Calculated properties

| Compound | Space group | Method | Remark | Highest phonon wavenumber at q = 0 (without LO–TO splitting) [cm-1] |
|---|---|---|---|---|
| Fe4IrAl5 | P4/mmm | r2SCAN meta-GGA | doubtful: it relaxed to a cell whose proportions differ from the given one's by over 8%; without LO-TO splitting | 423 |
| Na1 S1 Se1 Y1 | R3m | MACE-MPA-0 (machine-learned potential) | without LO-TO splitting | 246 |
| Cu3 Ni1 Pt1 | Imm2 | MACE-MPA-0 (machine-learned potential) | without LO-TO splitting | 226 |
| Co1 Ni1 Pt2 | Pmm2 | DFT (PBEsol) | without LO-TO splitting | 235 |